| crystal | symmetry | case | method | remark | result |
|---|---|---|---|---|---|
| In-Ga-Zn oxide (amorphous, 3:1:1 metal atomic ratio) | - | In atom (bonded to 6 O; to 5 O without the defect; 3.85 Å from the defect) at an O vacancy (charge 0; the missing O was bonded to 2 In and 2 Zn; nearest metals In at 1.6 Å, In at 1.8 Å, Zn at 2.3 Å, Zn at 2.5 Å and Zn at 3.2 Å) | HSE06 on r2SCAN geometries | such values missed their lab check, which had only other elements; a learned potential made the glass; includes a lasting rearrangement of the glass | ¹¹⁵In nuclear quadrupole coupling constant (C_Q) 299 MHz |
| vacuum-separated ZrO$_{2}$ (010) slab containing 6 cation planes and constructed from the non-centrosymmetric orthorhombic structure (space group Pca2_1) | - | 2×1 surface supercell, polar axis c, bare, 1 Ti on the Zr sublattice per 54 Å² cell, dopants in the outermost cation layer | r2SCAN+rVV10 | not checked against measurements; the k-mesh can miss a band edge | E$_{vac}$ − E$_{VBM}$ at the surface closest to the dopants 7.86 eV; ionization energy at the surface far from the dopants 7.99 eV; χ (dopant-side surface) 3.98 eV; E$_{vac}$ − E$_{CBM}$ at the far surface 4.11 eV; calculated VBM–CBM gap (counting any surface states) 3.9 eV |
| 4H-silicon carbide | - | Ge substituting for Si next to S substituting for C (Ge$_{\mathrm{Si}}$–S$_{\mathrm{C}}$), on the hexagonal C and hexagonal Si sites, net moment 1 μB at charge +1 and 0 μB at charge 0 | DD-r2SCAN | the pair isn't bound at some charges; such values missed their lab check | vertical optical emission energy, conduction band to defect, charge +1 before capture 0.15 eV; E$_{opt}$ (vertical), electron photoionization to the conduction band from charge 0 1.16 eV; vertical emission energy for radiative hole capture at charge state 0 2.34 eV; E$_{abs}$ for hole photoemission to the valence band from q = +1 (vertical) 3.35 eV |
| monoclinic ZrO2 | P21/c | C on O's site next to N on O's site, charge 0, spin 1/2, on the O site with 4 Zr at a mean 2.21 Å and the O site with 3 Zr at a mean 2.09 Å, about C1 symmetry, nucleus: Zr with 5 O at 2.03 to 2.46 Å, 1 C at 2.13 Å and 1 N at 2.15 Å, 2.15 Å from the atom with the most spin | r2SCAN on HSE06 geometries | this charge is never the stable one | quadrupole interaction constant eQV_zz/h for zirconium-91 -56.1 MHz; Voronoi atomic spin population ρ 0.013 electrons |
| HfO2 | - | recoiling Hf atom, monoclinic baddeleyite structure, axes a < b < c, β = 99°, bonded to 7 O, 192-atom cell at 0 K, kicked about 3° off [-100], 46° from pointing at a bonded neighbour, on a line that passes 0.9 Å from the O atom 3.4 Å ahead, one trajectory after a recoil of 46.9 eV | HSE06 on r2SCAN geometries | not checked against measurements | stored energy E$_{stored}$ of the displacement damage after structural relaxation 12.08 eV |
| the gas-phase dissociation SiBr(OMe)3 → SiBr(OMe)2 + OCH3 | - | - | CCSD(T)//ωB97X-D3(BJ) | not checked against measurements | 0 K bond dissociation energy 5.29 eV |
| MgO (magnesium oxide) | - | Os substituting for Mg (Os$_{\mathrm{Mg}}$), total magnetic moment 3 μB for q = +3 and 2 μB for q = +2 | r²SCAN | such values missed their lab check | emission linewidth at 0 K for electron capture by the +3 charge state 0.67 eV |
| CH$_{3}$ on NiAl(110) (Al/Ni termination) precovered by 1,4-diisopropyl-1,4-diazabutadiene at 1.2 per nm² | - | 1.64 nm² cell, iPr-dad: 1,4-diisopropyl-1,4-diazabutadiene | optB88-vdW//rev-vdW-DF2 | the same calculation in rev-vdW-DF2 missed its lab check on clean surfaces; the clean surface's cell may differ in width | change in adsorption energy relative to the clean surface (positive = weaker binding) -0.03 eV |
| surface reaction (CH3)2NNH2_ads → N(CH3)2_ads + NH2_ads on Mo(110) with a Br precoverage of 5.3 × 10¹⁴ atoms/cm² | - | 1.12 nm² surface supercell | RPBE//rev-vdW-DF2 | the layer rearranges into a higher form than its reference, and a lower one may exist | change in transition-state energy from the clean surface, with both energies relative to the gas 1.13 eV |
| bare (100) face of diamond, reconstructed 2×1 with symmetric dimers | - | C atom (bonded to O and 2 C, and to C of the surface; one of 2 alike) of intact adsorbed acetylacetone (enol), areal coverage of 0.99 per square nanometer | r2SCAN ΔSCF on r2SCAN+rVV10 geometries | at best metastable, as a reacted form is lower | binding energy E$_{b}$ of the carbon 1s level with respect to the vacuum level of the surface without adsorbates (calibrated to one measured line) 291.82 eV; C 1s core-level shift with respect to the substrate line 0.87 eV; C 1s initial-state shift vs. the substrate line 0.37 eV; final-state contribution to the C 1s core-level shift relative to the substrate peak 0.50 eV |
| interstitial H near the HfO$_{2}$/GaN(0001) interface | - | 1.2 Å into the GaN from interface 1, the Ga face, (0001), of GaN against HfO2, bonded to 1 N at charge +1, bonded to 1 Ga + 1 Hf at charge -1 | HSE06 | one site in one model; the H stays a proton, with its electrons on the stack's own atoms; this method missed its lab check | 69Ga isotropic hyperfine interaction at the main spin-bearing atom, charge state 0 2847.4 MHz |
| an interstitial O2 molecule in amorphous InGaZnO4 (cooled at 3 K/ps) | - | mean over sites beside voids | DD-PBE0 + transition-state theory with r2SCAN prefactors | a learned potential made the glass; not checked against measurements; it may sooner change its charge at most sites; a lower hop is often missed; one hop doesn't show how mobile it is | log10 of the lowest-barrier hop rate per second for O$_{2}$ migration, charge 0, at 100 °C -11.0; log10 of the lowest-barrier hop rate per second for O$_{2}$ migration, charge 0, at 250 °C -4.4; log10 of the lowest-barrier hop rate per second for O$_{2}$ migration, charge 0, at 400 °C -0.7 |
| gaseous TiFCl2 | - | name: dichlorofluorotitanium | G0W0@ωB97X-D3(BJ)//ωB97X-D3(BJ) | not checked against measurements | binding energy of the occupied level numbered 1 from the HOMO, degenerate sets counted once 9.8 eV; binding energy of the occupied level numbered 2 from the HOMO, degenerate sets counted once 12.2 eV; binding energy of the occupied level numbered 3 from the HOMO, degenerate sets counted once 12.6 eV; binding energy of the occupied level numbered 4 from the HOMO, degenerate sets counted once 13.2 eV; binding energy of the occupied level numbered 5 from the HOMO, degenerate sets counted once 13.7 eV; binding energy of the occupied level numbered 6 from the HOMO, degenerate sets counted once 13.8 eV |
| gas-phase reaction Ti(N(CH$_{3}$)$_{2}$)4 + SiH$_{2}$Cl$_{2}$ → TiH(N(CH$_{3}$)$_{2}$)3 + SiHCl$_{2}$N(CH$_{3}$)$_{2}$ | - | - | PBE0-D3(BJ)//ωB97X-D3(BJ) | not checked against measurements | ΔH$_{TS}$ (298 K, singlet, step 1 of 2, vs. separated reactants) -12.4 kJ mol⁻¹ |
| zinc-blende ZnS | F-43m, No. 216 | Nb substituting for Zn (Nb$_{\mathrm{Zn}}$), Δμ$_{i}$ = 0 for all elements, relative to the elemental phases | rev-vdW-DF2 with HSE06 band edges | not checked against measurements | ΔH$_{f}$ (E$_{F}$ = E$_{VBM}$ + E$_{g}$/2) 1.83 eV; favoured charge state with the Fermi energy at the middle of the band gap 1 e |
| β-Si3N4(0001) with 6.0 F and 6.0 NH per nm² | - | ligand transfer F* + AlCl(CH3)2 → CH3* + AlFCl(CH3), which hands CH3 to a top Si atom (originally bonded to 3 N and 1 F), 1.50 nm² cell | transition-state theory on r2SCAN+rVV10 | this method missed its lab check on barriers; a higher saddle may lie on the way | log10 of the reaction rate per free site (s⁻¹) from the gas at 1 Torr and 150 °C -12.5; log10 of the reaction rate per free site (s⁻¹) from the gas at 1 Torr and 250 °C -10.3; log10 of the reaction rate per free site (s⁻¹) from the gas at 1 Torr and 350 °C -8.9; log10 of the rate coefficient in s⁻¹ for crossing the activation barrier from the adsorbed state, 150 °C -10.0; log10 of the rate coefficient in s⁻¹ for crossing the activation barrier from the adsorbed state, 250 °C -5.9; log10 of the rate coefficient in s⁻¹ for crossing the activation barrier from the adsorbed state, 350 °C -3.2 |
| fluorine-terminated germanium (111) with one Ge-F bond per top-layer atom | - | etch step (*Ge)GeF3 + H2O(g) → *GeH + GeF3(OH)(g) (H2O breaking the last Ge-Ge back bond; once the site has reacted with 2 F2), computational cell spanning 1.25 nm² in the surface plane | r2SCAN+rVV10 | not checked against measurements; an adsorbed atom starts beneath the surface; may include the relief of strain in an etched pit; other bonds change too | relative energy of the separated products (separated reactants = 0) 0.16 eV; reaction energy ΔE$_{r}$ (free reactants to adsorbed products, desorption excluded) -0.59 eV; desorption energy E$_{des}$ of the volatile product 0.75 eV |
| HCHO adsorbed on Rh(111) precovered with hexafluoroacetylacetonate at 1.3 per nm² | - | 1.57 nm² cell, hfac: hexafluoroacetylacetonate | RPBE//rev-vdW-DF2 | the same calculation in rev-vdW-DF2 missed its lab check on clean surfaces; the clean surface's cell may differ in width | change in adsorption energy relative to the clean surface (positive = weaker binding) 0.01 eV |
| bare (0001) surface of α-Al$_{2}$O$_{3}$ | - | reaction AlCl3(NMe3)2* + 3 H* (on O) → Al vacancy holding 3 H + AlCl3(NMe3)2(g) at a top Al atom (originally bonded to 3 O), simulation cell with a 1.37 nm² cross-section parallel to the surface | rev-vdW-DF2//r2SCAN+rVV10 | not checked against measurements; a state may be metastable | etch product desorption energy 1.65 eV |
| an N dangling bond (backed by two Si) with added F near the interface of Si3N4 on the polar faces of Al0.25Ga0.75N | - | 3.3 Å into the amorphous Si3N4 from interface 1, the metal face, (0001), of Al0.25Ga0.75N against Si3N4 | TASK | one site in one model; a lower structure may be missing; the passivant doesn't stay bonded at the defect; the defect moves or rebonds away from this site; the same calculation in HSE06 missed its lab check | energy of the -1/-2 transition level relative to the valence-band edge of Al$_{0.25}$Ga$_{0.75}$N 1.42 eV |
| substitutional In at the Mo site 4.6 Å below the Si-terminated (10-11) surface of hexagonal MoSi$_{2}$ | - | - | RPBE on rescaled rev-vdW-DF2 geometries | the same calculation in rev-vdW-DF2 missed its lab check on pure metals | E$_{form}$(In_Mo) with respect to InH$_{3}$(g) − 3/2 H$_{2}$(g) and solid Mo 2.96 eV |
| bilayer of a-Al$_{2}$O$_{3}$ on top of a-InGaZn$_{4}$O$_{7}$ | - | O atom (bonded to 3 Al at 1.78 to 1.85 Å; 5.7 Å from the defect's centre; 2.4 Å into the amorphous Al2O3 from the interface) at interstitial O (charge -2; 0.3 Å into the amorphous Al2O3 from the interface) in a stack | HSE06 | one small model of the interface; includes a wider rearrangement of the stack; atoms move off their sites | ground-state O partial charge from intrinsic atomic orbitals -0.91 e |
| initially bare Si(100), with buckled dimers (p(2×2)), after adding 13.5 Cl per nm² | - | one impact of a neutral 25 eV Ar atom, incident along the normal, on a line that passes 1.76 Å from Cl 2.7 Å below the top and 1.50 Å from Si 7.7 Å below the top, slab at 0 K, depths below the host's highest atom, negative above it | r2SCAN molecular dynamics | one trajectory, not a mean | projectile depth at 1.2 fs -2.76 Å; projectile depth at 7.1 fs -2.11 Å; projectile depth at 13 fs -1.46 Å; projectile depth at 19.1 fs -0.81 Å; projectile depth at 25.3 fs -0.16 Å; projectile depth at 31.7 fs 0.49 Å |
| OH-terminated α-cristobalite SiO$_{2}$(101) with 4.9 single Si-OH groups per nm² | - | band of the O-H stretch of hydrogen-bonded OH bonded to Si (the lower in wavenumber of 2 such; one mode per cell) at the reacting site after the step O-SiMe3* + SiH(NMe2)3 → O-SiH(NMe2)2* + SiMe3(NMe2) (earlier: SiMe3(NMe2) binds at O-H and loses NMe2 as HNMe2), cell covering 1.6 square nanometres | rev-vdW-DF2 | not checked against measurements; the product may have lower forms | surface-normal component of the infrared intensity per cell 790 km/mol |